Relaxed structures from a DFT study of S on P's site at the Ga core of the 30° Shockley partial in GaP (F-43m)

They can include metastable forms and reference structures, such as a clean host or a free molecule. Learned potentials proposed many of the starting structures, and made any amorphous part.

The defect in the dipole's cell (Ga288P287S, charge +2, net moment 1 μB), relaxed in r2SCAN:
576
Lattice="20.6184 -18.908 0.9328 19.5518 18.908 -0.8187 0 0 15.4207" pbc="T T T"
P 12.015 9.04 -0.342
Ga 27.616 9.833 -0.276
P 16.533 5.895 -0.174
Ga 25.428 6.683 -0.193
P 18.738 9.033 -0.157
P 25.408 9.034 -0.199
Ga 14.258 9.82 -0.226
Ga 20.964 9.816 -0.15
P 14.284 12.191 -0.205
P 21.069 2.741 -0.062
Ga 16.598 3.539 -0.108
Ga 23.278 3.534 -0.084
P 23.219 5.889 -0.141
Ga 18.763 6.674 -0.142
P 20.967 12.175 -0.119
Ga 16.528 12.967 -0.132
Ga 23.188 12.96 -0.145
P 16.589 15.332 -0.053
P 23.21 15.318 -0.075
Ga 18.832 16.132 -0.025
P 12.473 -0.442 0.142
Ga 14.629 0.396 0.055
Ga 21.179 0.384 0.051
Ga 25.823 -2.757 0.241
Ga 12.495 -2.807 0.277
P 28.167 -6.678 0.393
Ga 10.316 -6.056 0.45
P 30.422 -3.461 0.399
Ga 30.406 -5.856 0.487
P 10.347 -3.743 0.456
P 8.07 -6.737 0.57
Ga 5.863 -2.791 0.687
Ga 32.683 -2.708 0.817
P 5.905 -0.414 0.821
Ga 3.757 0.423 0.925
P 39.627 -0.406 1.047
Ga 37.425 0.399 1.102
P 32.851 -0.336 1.205
P 4.058 2.771 1.153
Ga 6.33 3.539 1.219
P 6.385 5.902 1.319
Ga 33.237 3.64 1.426
P 33.19 5.968 1.471
Ga 8.64 6.656 1.501
P 9.213 -0.603 1.616
P 10.986 2.695 1.625
S 30.95 2.918 1.619
Ga 28.74 6.744 1.616
P 28.744 9.081 1.633
Ga 10.894 9.849 1.561
Ga 13.214 3.528 1.734
P 13.162 5.89 1.66
P 26.551 5.91 1.729
Ga 15.399 6.676 1.739
P 15.385 9.039 1.714
Ga 24.295 9.815 1.739
P 17.725 2.746 1.844
P 24.401 2.745 1.847
Ga 26.593 3.558 1.79
P 19.883 5.888 1.795
Ga 22.103 6.674 1.788
P 22.077 9.031 1.774
Ga 17.62 9.819 1.767
P 17.635 12.182 1.798
P 24.293 12.17 1.765
Ga 19.866 12.968 1.818
P 28.882 -0.389 1.896
Ga 19.946 3.531 1.855
P 19.916 15.331 1.895
Ga 22.143 16.13 1.88
P 15.653 -0.4 2.036
P 22.321 -0.406 1.981
Ga 11.306 0.372 1.995
Ga 17.864 0.392 1.996
Ga 24.526 0.387 1.952
P 18.006 -16.142 2.113
Ga 20.237 -15.342 2.083
P 20.234 -3.545 2.11
Ga 15.78 -2.757 2.134
Ga 22.456 -2.764 2.116
P 20.297 -12.982 2.16
Ga 15.875 -12.175 2.216
Ga 22.532 -12.197 2.173
P 15.866 -9.824 2.242
P 22.551 -9.835 2.202
Ga 24.788 -9.057 2.247
Ga 18.092 -9.042 2.201
P 18.067 -6.686 2.187
P 24.779 -6.692 2.223
Ga 20.292 -5.904 2.174
P 13.574 -3.56 2.222
P 26.974 -3.538 2.208
Ga 13.615 -5.917 2.262
Ga 27.015 -5.906 2.294
Ga 9.19 -2.89 2.307
Ga 29.205 -2.726 2.251
Ga 30.943 0.582 2.296
P 29.279 -9.87 2.394
Ga 11.419 -9.066 2.37
P 11.405 -6.721 2.398
P 31.533 -6.673 2.446
Ga 6.955 -5.96 2.512
Ga 33.784 -5.916 2.644
P 6.974 -3.61 2.561
Ga 7.212 0.389 2.629
P 33.836 -3.545 2.722
Ga 36.106 -2.782 2.816
P 2.726 -0.409 2.855
Ga 0.529 0.403 2.907
P 36.335 -0.419 3.016
Ga 34.149 0.357 3.104
P 7.499 2.707 3.134
P 34.23 2.75 3.32
Ga 32.105 6.737 3.432
Ga 9.78 3.441 3.479
P 9.774 5.831 3.46
P 29.866 6.023 3.53
P 12.015 9.039 3.514
Ga 29.828 3.72 3.646
Ga 12.013 6.658 3.562
Ga 14.256 9.823 3.63
Ga 27.628 9.839 3.58
P 14.351 2.74 3.704
P 27.712 2.744 3.699
P 16.527 5.889 3.682
P 23.227 5.892 3.714
Ga 18.758 6.672 3.714
Ga 25.436 6.69 3.665
P 18.739 9.033 3.697
P 25.415 9.043 3.656
Ga 20.966 9.819 3.705
P 14.277 12.194 3.652
P 20.978 12.181 3.734
Ga 16.521 12.966 3.728
Ga 23.202 12.971 3.709
Ga 27.792 0.359 3.848
P 21.076 2.743 3.792
Ga 16.587 3.529 3.751
Ga 23.285 3.535 3.771
P 16.575 15.33 3.812
P 23.254 15.334 3.777
Ga 18.815 16.128 3.836
P 19.009 -0.402 3.917
P 25.603 -0.411 3.917
Ga 14.476 0.391 3.933
Ga 21.214 0.387 3.903
P 21.33 -16.139 4.004
Ga 23.573 -15.341 4.019
Ga 19.117 -2.759 4.03
P 12.232 -0.418 4.039
Ga 16.904 -15.339 4.053
P 16.962 -12.98 4.129
P 23.641 -12.982 4.104
Ga 19.191 -12.191 4.096
P 19.2 -9.831 4.126
Ga 21.431 -9.049 4.126
P 21.412 -6.689 4.11
Ga 16.957 -5.903 4.116
Ga 23.643 -5.913 4.136
P 23.587 -3.553 4.066
P 16.904 -3.547 4.058
Ga 12.441 -2.771 4.137
Ga 25.813 -2.765 4.103
Ga 25.885 -12.204 4.169
P 25.916 -9.836 4.188
Ga 14.764 -9.044 4.183
P 14.74 -6.693 4.174
P 28.172 -6.673 4.246
P 30.441 -3.452 4.245
P 12.548 -9.837 4.265
Ga 28.16 -9.055 4.295
Ga 10.26 -5.898 4.314
Ga 30.412 -5.849 4.336
P 10.222 -3.509 4.326
P 8.062 -6.719 4.426
Ga 5.934 -2.791 4.536
P 6.182 -0.424 4.631
Ga 32.73 -2.748 4.659
Ga 3.936 0.396 4.746
Ga 31.013 0.633 4.776
P 39.579 -0.409 4.924
Ga 37.386 0.4 4.987
P 4.087 2.758 4.997
P 33.06 -0.416 5.053
Ga 6.347 3.528 5.058
P 6.394 5.895 5.162
Ga 33.201 3.637 5.277
P 33.216 5.972 5.333
Ga 8.644 6.656 5.349
P 31.008 2.876 5.448
Ga 10.894 9.852 5.414
P 10.943 2.671 5.505
P 13.15 5.873 5.519
Ga 28.749 6.739 5.497
P 28.746 9.078 5.493
Ga 13.194 3.504 5.599
Ga 26.599 3.551 5.629
P 19.884 5.888 5.648
P 26.555 5.907 5.583
Ga 15.392 6.666 5.594
Ga 22.104 6.673 5.64
P 15.381 9.032 5.567
P 22.076 9.029 5.629
Ga 17.618 9.814 5.622
Ga 24.294 9.811 5.594
P 24.287 12.165 5.625
P 29.07 -0.346 5.746
P 17.729 2.747 5.695
P 24.402 2.745 5.704
Ga 19.949 3.531 5.707
P 17.638 12.177 5.65
Ga 19.869 12.967 5.669
P 19.923 15.33 5.741
Ga 22.15 16.135 5.721
P 15.673 -0.405 5.832
Ga 17.877 0.392 5.816
Ga 24.514 0.387 5.836
Ga 20.225 -15.338 5.938
P 22.313 -0.406 5.856
P 17.99 -16.139 5.967
P 20.293 -12.979 6.016
Ga 22.527 -12.19 6.029
P 18.069 -6.681 6.048
Ga 20.293 -5.902 6.032
P 13.577 -3.565 6.043
P 20.234 -3.544 5.972
Ga 15.782 -2.762 5.973
Ga 22.455 -2.764 5.975
Ga 11.176 0.363 6.044
Ga 15.882 -12.165 6.073
P 15.874 -9.816 6.103
P 22.552 -9.829 6.057
Ga 24.79 -9.05 6.104
Ga 18.097 -9.037 6.06
P 24.787 -6.684 6.078
Ga 13.619 -5.921 6.102
Ga 27.025 -5.895 6.147
P 26.997 -3.524 6.058
Ga 29.233 -2.694 6.094
P 29.281 -9.87 6.246
Ga 11.42 -9.07 6.193
P 11.408 -6.726 6.189
P 31.531 -6.671 6.301
Ga 6.949 -5.971 6.379
Ga 9.157 -2.887 6.375
Ga 33.782 -5.922 6.51
P 6.949 -3.625 6.455
P 33.831 -3.553 6.599
P 2.76 -0.402 6.648
Ga 36.094 -2.774 6.684
Ga 0.559 0.404 6.719
Ga 7.08 0.407 6.683
P 36.28 -0.406 6.913
Ga 34.089 0.432 7.005
P 7.46 2.735 7.011
P 9.155 -0.596 7.061
P 34.247 2.792 7.18
Ga 9.756 3.461 7.348
P 9.765 5.844 7.318
Ga 32.095 6.746 7.278
Ga 29.882 3.612 7.398
P 29.881 5.96 7.393
Ga 12.009 6.66 7.418
P 12.015 9.04 7.367
Ga 27.619 9.829 7.435
P 16.533 5.896 7.537
Ga 25.433 6.679 7.519
P 25.41 9.032 7.511
Ga 14.259 9.816 7.485
P 14.286 12.185 7.506
Ga 27.896 0.429 7.645
P 14.374 2.741 7.557
P 21.071 2.742 7.648
P 27.714 2.777 7.559
Ga 16.598 3.54 7.602
Ga 23.281 3.534 7.625
P 23.221 5.889 7.569
Ga 18.762 6.675 7.569
P 18.738 9.033 7.553
Ga 20.964 9.816 7.56
P 20.967 12.175 7.591
Ga 16.529 12.964 7.58
Ga 23.187 12.96 7.565
P 23.21 15.318 7.636
P 16.592 15.329 7.66
Ga 18.835 16.13 7.688
P 21.337 -16.138 7.848
P 18.968 -0.399 7.777
P 25.689 -0.397 7.754
Ga 14.628 0.396 7.765
Ga 21.181 0.385 7.762
Ga 16.919 -15.333 7.92
Ga 23.58 -15.344 7.861
P 23.644 -12.984 7.95
P 16.887 -3.541 7.915
P 23.602 -3.543 7.919
Ga 19.104 -2.756 7.885
Ga 25.831 -2.756 7.949
P 12.472 -0.442 7.851
P 16.968 -12.974 7.986
Ga 19.194 -12.187 7.954
Ga 25.89 -12.214 8.017
P 19.206 -9.828 7.982
P 25.917 -9.843 8.041
Ga 14.754 -9.038 8.038
Ga 21.436 -9.045 7.983
P 14.726 -6.685 8.032
P 21.42 -6.685 7.965
Ga 16.946 -5.899 7.973
Ga 23.651 -5.906 7.99
Ga 12.494 -2.807 7.987
P 12.53 -9.814 8.121
Ga 28.159 -9.06 8.149
P 28.168 -6.677 8.102
P 30.424 -3.458 8.104
Ga 10.316 -6.056 8.16
Ga 30.407 -5.855 8.194
P 10.347 -3.743 8.166
P 8.071 -6.74 8.28
Ga 5.862 -2.791 8.397
Ga 32.694 -2.743 8.519
P 5.905 -0.414 8.532
Ga 3.757 0.423 8.636
P 39.641 -0.408 8.766
Ga 37.444 0.399 8.82
P 32.91 -0.379 8.901
P 4.056 2.771 8.862
Ga 6.328 3.539 8.928
P 6.384 5.901 9.029
Ga 33.197 3.631 9.138
P 33.21 5.97 9.182
Ga 8.639 6.654 9.211
P 9.213 -0.603 9.325
P 10.986 2.695 9.336
P 30.978 2.913 9.344
Ga 28.752 6.738 9.326
P 28.745 9.078 9.344
Ga 10.894 9.846 9.27
Ga 13.214 3.528 9.444
P 13.161 5.889 9.37
P 26.557 5.908 9.438
Ga 15.399 6.675 9.45
P 15.384 9.038 9.427
Ga 24.297 9.814 9.448
Ga 26.598 3.553 9.492
P 19.884 5.889 9.505
Ga 22.104 6.673 9.497
P 22.078 9.03 9.484
Ga 17.62 9.818 9.479
P 17.636 12.181 9.51
P 24.294 12.169 9.475
Ga 19.867 12.967 9.529
P 17.726 2.747 9.554
P 24.403 2.746 9.557
Ga 19.948 3.532 9.565
P 19.917 15.329 9.608
Ga 22.145 16.129 9.592
P 15.652 -0.399 9.745
P 22.327 -0.405 9.69
P 28.922 -0.398 9.657
Ga 11.305 0.372 9.705
Ga 17.862 0.393 9.705
Ga 24.533 0.389 9.658
Ga 30.978 0.633 9.731
P 18.015 -16.141 9.823
Ga 20.242 -15.341 9.794
P 20.237 -3.543 9.82
Ga 15.78 -2.756 9.844
Ga 22.459 -2.762 9.825
P 20.3 -12.981 9.871
Ga 15.878 -12.167 9.926
Ga 22.533 -12.196 9.884
P 22.553 -9.834 9.912
Ga 18.096 -9.037 9.911
P 18.071 -6.681 9.897
P 24.781 -6.691 9.933
Ga 20.295 -5.901 9.883
P 13.574 -3.559 9.932
P 26.98 -3.539 9.918
P 15.873 -9.817 9.952
Ga 24.789 -9.056 9.958
Ga 13.614 -5.916 9.972
Ga 27.018 -5.908 10.004
Ga 9.19 -2.89 10.017
Ga 29.217 -2.744 9.971
P 29.279 -9.871 10.104
Ga 11.419 -9.065 10.08
P 11.405 -6.72 10.108
P 31.533 -6.677 10.155
Ga 6.956 -5.961 10.221
P 6.974 -3.611 10.271
Ga 7.213 0.389 10.339
Ga 33.785 -5.929 10.357
P 33.839 -3.56 10.433
Ga 36.105 -2.786 10.527
P 2.73 -0.41 10.569
Ga 0.534 0.403 10.623
P 36.329 -0.42 10.728
Ga 34.157 0.394 10.8
P 7.498 2.707 10.844
P 34.263 2.77 11.023
Ga 32.101 6.737 11.126
Ga 9.779 3.441 11.189
P 9.774 5.831 11.171
P 12.015 9.038 11.224
Ga 29.855 3.703 11.266
P 29.864 6.019 11.252
Ga 12.013 6.657 11.273
Ga 14.256 9.821 11.343
Ga 27.629 9.838 11.288
P 14.351 2.741 11.414
P 27.713 2.768 11.419
P 16.527 5.888 11.393
P 23.228 5.892 11.423
Ga 18.759 6.672 11.425
Ga 25.438 6.689 11.37
P 18.739 9.032 11.408
P 25.416 9.043 11.366
Ga 20.966 9.818 11.415
P 14.277 12.193 11.367
P 20.979 12.18 11.445
Ga 16.521 12.965 11.439
Ga 23.203 12.97 11.419
P 21.078 2.744 11.502
Ga 16.588 3.529 11.461
Ga 23.286 3.536 11.48
P 16.574 15.33 11.525
P 23.256 15.333 11.488
Ga 18.815 16.128 11.547
P 19.006 -0.401 11.624
P 25.608 -0.41 11.624
Ga 14.475 0.391 11.643
Ga 21.21 0.388 11.607
Ga 27.783 0.399 11.561
P 21.331 -16.138 11.718
Ga 23.573 -15.342 11.731
Ga 19.117 -2.758 11.739
P 12.232 -0.418 11.75
Ga 16.927 -15.334 11.767
P 16.969 -12.975 11.837
P 23.641 -12.982 11.815
Ga 19.195 -12.188 11.806
P 19.203 -9.828 11.836
Ga 21.433 -9.047 11.836
P 21.414 -6.687 11.82
Ga 16.957 -5.902 11.826
Ga 23.645 -5.912 11.846
P 23.59 -3.551 11.775
P 16.904 -3.546 11.768
Ga 12.441 -2.77 11.847
Ga 25.817 -2.766 11.81
Ga 25.885 -12.205 11.88
P 25.915 -9.837 11.899
Ga 14.764 -9.042 11.891
P 14.741 -6.692 11.884
P 12.548 -9.836 11.974
Ga 28.159 -9.059 12.006
P 28.168 -6.678 11.958
Ga 10.26 -5.897 12.024
Ga 30.41 -5.866 12.05
P 10.222 -3.509 12.036
P 30.435 -3.47 11.962
P 8.062 -6.719 12.137
Ga 5.935 -2.791 12.246
P 6.185 -0.424 12.342
Ga 32.716 -2.77 12.358
Ga 3.939 0.395 12.458
P 39.573 -0.409 12.636
Ga 30.962 0.621 12.645
P 33.017 -0.415 12.711
Ga 37.378 0.402 12.699
P 4.089 2.758 12.709
Ga 6.348 3.528 12.769
P 6.394 5.895 12.873
Ga 33.207 3.635 12.964
P 33.213 5.971 13.033
P 30.999 2.889 13.145
Ga 8.644 6.655 13.06
Ga 10.894 9.849 13.126
P 10.944 2.671 13.216
P 13.15 5.873 13.23
Ga 28.746 6.744 13.196
P 28.744 9.082 13.207
Ga 13.194 3.504 13.309
Ga 26.595 3.56 13.338
P 26.552 5.913 13.296
Ga 15.392 6.666 13.305
Ga 22.103 6.673 13.349
P 15.382 9.031 13.279
P 22.076 9.029 13.339
Ga 17.619 9.814 13.332
Ga 24.294 9.811 13.303
P 24.288 12.164 13.336
P 17.73 2.746 13.405
P 24.401 2.747 13.418
Ga 19.949 3.531 13.417
P 19.884 5.888 13.358
P 17.638 12.177 13.361
Ga 19.869 12.967 13.379
Ga 22.151 16.134 13.431
P 15.673 -0.405 13.542
P 29.016 -0.373 13.465
Ga 17.877 0.392 13.526
Ga 24.499 0.389 13.536
P 19.923 15.329 13.452
P 22.303 -0.407 13.56
P 17.997 -16.14 13.685
Ga 20.23 -15.339 13.655
P 20.293 -12.979 13.728
Ga 22.527 -12.19 13.741
Ga 20.292 -5.903 13.742
P 20.232 -3.545 13.682
Ga 15.782 -2.761 13.683
Ga 22.454 -2.764 13.684
Ga 15.882 -12.166 13.778
P 15.872 -9.817 13.811
P 22.551 -9.83 13.768
Ga 24.789 -9.052 13.815
Ga 18.096 -9.038 13.769
P 18.068 -6.682 13.758
P 24.784 -6.686 13.789
Ga 13.619 -5.921 13.812
P 13.577 -3.565 13.754
P 26.989 -3.53 13.771
Ga 29.228 -2.725 13.816
Ga 11.177 0.364 13.755
Ga 11.419 -9.069 13.9
P 11.408 -6.725 13.899
Ga 27.022 -5.901 13.86
P 29.281 -9.871 13.957
P 31.53 -6.675 14.015
Ga 6.949 -5.97 14.088
Ga 9.158 -2.887 14.086
Ga 33.778 -5.914 14.222
P 6.95 -3.625 14.165
P 33.819 -3.538 14.313
Ga 36.085 -2.774 14.392
P 2.76 -0.402 14.357
Ga 0.558 0.404 14.428
Ga 7.082 0.407 14.394
P 36.241 -0.402 14.612
Ga 34.037 0.427 14.721
P 7.461 2.735 14.721
P 9.156 -0.596 14.772
P 34.228 2.787 14.881
P 9.766 5.844 15.029
Ga 32.099 6.75 14.974
Ga 9.757 3.461 15.058
Ga 29.846 3.643 15.059
P 29.881 5.974 15.106
Ga 12.01 6.661 15.129
P 14.374 2.74 15.268
P 27.709 2.772 15.277
Ga 27.85 0.42 15.362
P 18.967 -0.4 15.487
P 25.654 -0.399 15.454
P 21.339 -16.14 15.563
Ga 16.916 -15.333 15.631
Ga 23.582 -15.344 15.574
P 16.886 -3.542 15.625
P 23.596 -3.546 15.629
Ga 19.103 -2.757 15.595
P 16.962 -12.976 15.695
P 23.644 -12.984 15.661
Ga 19.192 -12.189 15.665
Ga 25.891 -12.214 15.728
P 19.203 -9.83 15.692
Ga 14.754 -9.039 15.747
Ga 21.433 -9.047 15.693
P 14.725 -6.686 15.742
P 21.417 -6.687 15.675
Ga 16.946 -5.9 15.683
Ga 23.648 -5.908 15.701
P 12.529 -9.813 15.83
P 25.916 -9.843 15.752
Ga 28.159 -9.06 15.86
